First-principles data

the (11-20) ordered Mg0.5Zn0.5O surface (R-3m, No. 166) (slab thickness = 6.1 Å) was studied in LDA, where its ionization potential (IP) equals 5.07 eV.

Within optB86b-vdW, the (11-20) surface of CaBe2As2 (P-3m1) (11.4 Å film) is found to have an ionization potential (IP) of 4.07 eV.

Within PBE, the (11-20) Al2InAs3 surface (P3m1, No. 156) (slab thickness = 4.2 Å) is found to have an ionization potential (IP) of 5.46 eV.

Within PBEsol, the (100) GaInAg2Se4 surface (I-4, No. 82) (slab thickness = 9.0 Å) is found to have an ionization potential (IP) of 5.66 eV.

A (0001) surface slab of Si3N4 (roughly 7 Å in thickness, outermost N sites occupied by As) was studied in HSE06@PBE, where its ionization potential (IP) equals 5.86 eV.

the (110) thortveitite-type In2Ge2O7 surface (slab thickness = 15.9 Å) was studied in PBE, where its ionization potential (IP) equals 7.37 eV.

A (110) surface slab of ZnTe (roughly 9 Å in thickness, outermost Te sites occupied by Se) was studied in HSE06@PBE, where its ionization potential (IP) equals 5.95 eV.

The (010) surface of InGa3AsPSb2 (Cm) (4.2 Å film) was studied in PBEsol, where its ionization potential (IP) equals 5.07 eV.

Within PBEsol, the (11-20) surface of YAlO3 (R-3c) (5.3 Å film) is found to have an ionization potential (IP) of 6.39 eV.

the (100) polar orthorhombic ZrO2 surface (slab thickness = 5.3 Å) was studied in PBEsol, where its ionization potential (IP) equals 7.36 eV.

the (100) o-HfO2 surface (Pca21, No. 29) (slab thickness = 7.9 Å) was studied in HSE06@PBE, where its ionization potential (IP) equals 8.32 eV.

the (001) α-cristobalite-like CO2 surface (slab thickness = 7.1 Å) was studied in BLYP, where its ionization potential (IP) equals 9.11 eV.

Within PBEsol, the (100) ordered Sc0.5In0.5N surface (C2/m, No. 12) (slab thickness = 20.6 Å) is found to have an ionization potential (IP) of 4.20 eV.

A 2D form of 1T-HfS2 (P-3m1, No. 164) (layer count 3) was studied in MS2, where its ionization potential (IP) equals 6.60 eV.

A 2D form of NiMnCl4 was studied in r2SCAN, where its ionization potential (IP) equals 6.54 eV.

Within MS2, the (11-20) surface of wurtzite GaP (P63mc) (3.9 Å film) is found to have an ionization potential (IP) of 6.01 eV. In experiments on GaP (F-43m), the ionisation energy is 6 eV (approximate).